Q: What does DFT-PBEsol give for a (100)-oriented surface of orthorhombic HfPtZn in #63 (8.6 Å thin film)?
A: The work function is 4.55 eV.

Q: What does DFT-PBEsol give for neutral antisite S on the Ag sublattice (S_Ag) in monoclinic KMgAgS2 in #13 (40-atom host supercell, chemical potentials taken from the elemental phases)?
A: The formation enthalpy is 1.11 eV.

Task: estimate the DFT (r2SCAN) result for a K substitutional on Ca (K_Ca) in orthorhombic calcium metagermanate perovskite (x_K = 25%) (remark: doubtful: the moment doesn't fit the electron count, so bands are partly filled on this k-mesh).
Answer: calculated largest energy gap near the Fermi level 1.972 eV and calculated gap between the highest occupied and lowest unoccupied levels 0.000 eV

Q: What does DFT (r2SCAN) give for L12 Pd3Sn in Pm-3m?
A: The calculated E_g is 0.00 eV.

Task: estimate the DFT (r2SCAN) result for neutral antisite Nb on the Sr sublattice (Nb_Sr) in tetragonal ordered SrTa0.5Nb0.5O3 in #123 (40-atom supercell).
Answer: mean radial displacement of the defect's first coordination shell (positive outward) 0.063 Å and maximum host-atom displacement 0.535 Å

Q: What does DFT (r2SCAN) give for Cr substituting for Si in Si2CN4 in Pc (1 in 8)?
A: The energy of substitution is 2.91 eV.

Q: What does DFT (r2SCAN) give for a neutral Rb vacancy (V_Rb) in tetragonal Rb2CaAgF6 in #123 (30-atom host supercell, chemical potentials taken from the elemental phases) (remark: doubtful: it includes the strain energy of another functional's geometry)?
A: The formation enthalpy is 5.09 eV.

Task: estimate the PBEsol+D3 result for a La substitutional on Mg (La_Mg) (site 2 of 2) in orthorhombic Mg3Zn4O7 in #44 (1 out of 6) (remark: doubtful: it includes the strain energy of another functional's geometry).
Answer: energy of substitution 0.01 eV